| Compound | Symmetry | System | Method | Strain energy Es [meV/atom] | Average in-plane stress (tensile positive) [GPa] |
|---|---|---|---|---|---|
| Al2NP | P3m1 | +1.6% (11-20) biaxial strain, out-of-plane dimension fixed | r2SCAN | 6.925 | 4.652 |
| TiSiC2 | P63mc | -4.5% (10-10) biaxial strain, out-of-plane dimension fixed | rMS-RPBEl | 67.43 | -21.71 |